non-crystalline HfO$_{2}$ layer over a non-crystalline SiO$_{2}$ underlayer, Hf atom (bonded to 5 O at 1.95 to 2.12 Å; 4.5 Å from the defect's centre; 1.3 Å into the amorphous HfO2 from the interface) at an O vacancy with added H (charge +3; 0.9 Å into the amorphous HfO2 from the interface) in a stack | r2SCAN ΔSCF on HSE06 geometries (remark: atoms' shifts narrowly missed their lab check; one small model of the interface; includes a wider rearrangement of the stack; atoms move off their sites; the passivant doesn't stay bonded at the defect; the frozen core made Hf's shifts 21% too large in test molecules) | Hf 4f BE shift vs. the same atom without the defect 1.14 eV